{"compound": "FeSi2", "space_group": "Cmce", "method": "r2SCAN", "remark": "doubtful: it includes the strain energy of another functional's geometry", "formation energy [eV per atom]": -0.3, "measured": "formation enthalpy -81.2 kJ/mol, or -0.281 eV/atom (β)"}
{"compound": "PuPt", "space_group": "Cmcm", "system": "(001) surface, 8.5 Å film", "method": "PBEsol", "magnetic moment [μ_B/atom]": 2.7}
{"compound": "GdLa3O", "space_group": "Cmmm, no. 65", "system": "substitutional yttrium on the gadolinium site (YGd), substitution level 1/6", "method": "PBEsol", "lattice parameter a [Å]": 7.190, "b [Å]": 7.197, "cell length c [Å]": 5.082, "mean distance between the dopant and its 12 nearest neighbours [Å]": 3.600, "lattice volume change on a per-atom basis [%]": 0.117}
{"compound": "ZrSi2-type HfGe2", "system": "(110)-oriented surface, 11.0 Å thin film", "method": "HSE06", "remark": "doubtful: it includes the strain energy of another functional's geometry", "E_surf [J m-2]": 1.6}